Simulation summary

scalar-relativistic r2SCAN predicts that a two-atom system of uncharged Cr and Rh in free space (sign convention: + for a positive Rh end, state: lowest found) has a dipole moment at R = 2 Å of -1.02 D.
r2SCAN+rVV10 predicts that an O vacancy near the interface of amorphous HfO2 on amorphous In3GaZn2O8 (2.9 Å into the amorphous In3GaZn2O8 from interface 1, total charge 0, reaction: the O vacancy + H2 → 2 H on its cations) (remark: one path at one site in one model; the reactants have a lower arrangement; not checked against measurements) has an E$_{IS}$ − E(site⁰) − E(H$_2$, gas) of 0.82 eV.
LAK on r2SCAN geometries predicts that an In atom (bonded to 6 O at 2.10 to 2.50 Å) in a-InZnO (In:Zn = 5:1) (defect-free, melt-quenched sample 1) (remark: such values missed their lab check, which had only other elements; a learned potential made the glass) has a ¹¹⁵In quadrupolar coupling constant C_Q of 139 MHz.
ωB97M-V//r2SCAN+rVV10 predicts that the reaction N-H* + Hf(NEt2)4 → N-Hf(NEt2)3* + HNEt2 (first ligand exchange) on β-Si3N4(0001) with 6.0 NH2 and 6.0 NH per nm² (1.50 nm² cell) (remark: r2SCAN+rVV10 missed its lab check on barriers) has an activation barrier from the adsorbed state of 1.21 eV, an apparent barrier referenced to separated reactants of 0.14 eV and a reverse barrier height with respect to the products in their adsorbed state of 0.34 eV.